Formula, Symmetry, Theory, Result
Rh₁₄IrCu, No. 38, r2SCAN, "electrons per atom (filled shells, Rh 4d) 8.1; band centre from the Fermi level (filled shells, Rh 4d) -3.12 eV; electrons per atom (filled shells, Ir 5d) 7.8; band centre from the Fermi level (filled shells, Ir 5d) -3.58 eV; electrons per atom (filled shells, Cu 3d) 9.7; band centre from the Fermi level (filled shells, Cu 3d) -2.66 eV"
Np₂Ti₂O₅S₂, No. 139, r2SCAN, "electrons per atom (filled shells, Np 6d) 1.4; band centre from the valence band top (filled shells, Np 6d) -4.53 eV; electrons per atom (filled shells, Np 5f) 4.1; band centre from the valence band top (filled shells, Np 5f) -0.47 eV; electrons per atom (filled shells, Ti 3d) 2.0; band centre from the valence band top (filled shells, Ti 3d) -5.86 eV"
Ba₂ScPaO₆, No. 225, r2SCAN, "electrons per atom (filled shells, Pa 5f) 1.6; band centre from the valence band top (filled shells, Pa 5f) -1.56 eV; electrons per atom (filled shells, O 2p) 4.9; band centre from the valence band top (filled shells, O 2p) -1.70 eV"
rutile titanium dioxide, -, r2SCAN, "electrons per atom (filled shells, Ti 3d) 1.9; band centre from the valence band top (filled shells, Ti 3d) -3.70 eV; electrons per atom (filled shells, O 2p) 4.9; band centre from the valence band top (filled shells, O 2p) -2.84 eV"
MgHg2, I4/mmm, r2SCAN, "electrons per atom (filled shells, Hg 5d) 10; band centre from the Fermi level (filled shells, Hg 5d) -7.88 eV"
MgAs2O4, P42/mbc, r2SCAN, "electrons per atom (filled shells, As 4s) 1.4; band centre from the valence band top (filled shells, As 4s) -7.19 eV; electrons per atom (filled shells, As 4p) 1.7; band centre from the valence band top (filled shells, As 4p) -4.02 eV; electrons per atom (filled shells, O 2p) 5.1; band centre from the valence band top (filled shells, O 2p) -3.44 eV"
ZnGaAl₅, No. 123, r2SCAN, "electrons per atom (filled shells, Al 3p) 2.1; band centre from the Fermi level (filled shells, Al 3p) -4.21 eV"
Cu2Co3PdSe8, R3m, r2SCAN, "electrons per atom (filled shells, Cu 3d) 9.6; band centre from the Fermi level (filled shells, Cu 3d) -3.12 eV; electrons per atom (filled shells, Co 3d) 7.7; band centre from the Fermi level (filled shells, Co 3d) -1.86 eV; electrons per atom (filled shells, Pd 4d) 9.1; band centre from the Fermi level (filled shells, Pd 4d) -2.98 eV"
La₂MgSn₉, No. 123, r2SCAN, "electrons per atom (filled shells, La 5d) 2.4; band centre from the Fermi level (filled shells, La 5d) -2.87 eV; electrons per atom (filled shells, La 4f) 0.2; band centre from the Fermi level (filled shells, La 4f) -1.27 eV; electrons per atom (filled shells, Sn 5s) 1.6; band centre from the Fermi level (filled shells, Sn 5s) -6.95 eV"
SrRh₂F₁₁, No. 140, r2SCAN, "electrons per atom (filled shells, Rh 4d) 6.5; band centre from the valence band top (filled shells, Rh 4d) -4.10 eV; electrons per atom (filled shells, F 2p) 5.5; band centre from the valence band top (filled shells, F 2p) -3.66 eV"
LaV₃O₉, No. 11, r2SCAN, "electrons per atom (filled shells, O 2p) 4.7; band centre from the valence band top (filled shells, O 2p) -2.20 eV"
Mg₈RhPd₂, No. 12, r2SCAN, "electrons per atom (filled shells, Rh 4d) 9.0; band centre from the Fermi level (filled shells, Rh 4d) -2.06 eV; electrons per atom (filled shells, Pd 4d) 9.7; band centre from the Fermi level (filled shells, Pd 4d) -3.28 eV"